Simulation summary

| formula | symmetry | functional | remark | result |
|---|---|---|---|---|
| ScAl3 | I4/mmm | r²SCAN | - | elastic constant (C11) 175 GPa; elastic constant (C12) 58.5 GPa; elastic constant (C13) 45.5 GPa; elastic constant (C33) 168 GPa; elastic constant (C44) 70.1 GPa; elastic constant (C66) 101 GPa |
| Ac5Nb2O12 | C2/m | r²SCAN | - | electrons per atom (filled shells, Ac 6d) 1.0; band centre from the valence band top (filled shells, Ac 6d) -4.07 eV; electrons per atom (filled shells, Ac 5f) 0.4; band centre from the valence band top (filled shells, Ac 5f) -3.46 eV; electrons per atom (filled shells, Nb 4d) 2.7; band centre from the valence band top (filled shells, Nb 4d) -5.21 eV |
| BMg$_{2}$ | P$\bar{3}$m1, no. 164 | r²SCAN | metallic, and in good metals electrons carry most of the heat | electronic thermal conductivity by Wiedemann Franz at 300 K 120 W/(m K); bulk over shear modulus 1.52; longitudinal sound speed 7.89 km/s; transverse sound speed 4.67 km/s; mean sound speed 5.17 km/s; Debye temperature 614 K; minimum lattice thermal conductivity 1.5 W/(m K) |
| In$_{5}$Sc$_{4}$Y | P4/mmm, no. 123 | r²SCAN | - | volume 23 Å³/atom |
| Na$_{3}$ScTe$_{6}$Y$_{2}$ | C2/m, no. 12 | r2SCAN+rVV10 | - | mean electron effective mass 0.57 m_e |
| In$_{3}$IrSr$_{3}$ | C2/m, no. 12 | r²SCAN | - | calculated band gap with spin-orbit coupling 0.00 eV |
| Cl$_{5}$HgKMn | C2/c, no. 15 | r2SCAN+U+rVV10 | - | formation energy -1.4 eV/atom |
| Ag$_{3}$Br$_{8}$Pt | C222, no. 21 | r2SCAN+rVV10 | - | states at Fermi level with spin-orbit coupling 0.41 per eV per atom |